| formula | symmetry | case | functional | mean distance to the nearest neighbour [Å] | distance between the film's outermost nuclei [Å] | shortest distance between two atoms [Å] |
|---|---|---|---|---|---|---|
| TaNbAsP | Imm2 | (010) surface, 5.1 Å film | DFT (r2SCAN) | 2.506 | 3.338 | 2.448 |
| TiTaNbC3 | P3m1 | (11-20) surface, 6.2 Å film | DFT (LDA) | 2.071 | 4.691 | 2.014 |